First-principles data

Compound & Symmetry & System & Functional & Minimum optical phonon frequency ω_min at the Γ point (imaginary modes negative) [cm^-1] \\
\hline
trigonal Hf₂SSe₃ & P3m1 & (0001) plane strained biaxially by -1% & r2SCAN+rVV10 & 21.36 \\